According to HSE06, La on the Zr site neighboring N on the O site in monoclinic zirconium(IV) oxide (#14) (charge -1, spin 1/2, on the O site with 4 Zr at a mean 2.21 Å, about C1 symmetry, nucleus: Zr with 6 O at 2.05 to 2.36 Å and 1 N at 2.19 Å, 2.19 Å from the atom with the most spin) (remark: this charge is never the stable one; the isotropic part lacks core polarization) has an axial ⁹¹Zr hyperfine coupling b (A∥ = a + 2b) of -1.10 MHz. At the PBEsol on HSE06 geometries level, Sr on Hf's site next to a vacancy of O in HfZrO4 (Pc) (polar orthorhombic phase, Hf and Zr in alternate (001) planes, charge -1, spin 1/2, on the O site with 2 Hf and 1 Zr at a mean 2.11 Å, about C1 symmetry, nucleus: Zr with 7 O at 2.04 to 2.27 Å, 3.53 Å from the atom with the most spin) (remark: the isotropic part lacks core polarization) shows an axial ⁹¹Zr hyperfine coupling b (A∥ = a + 2b) of -0.68 MHz.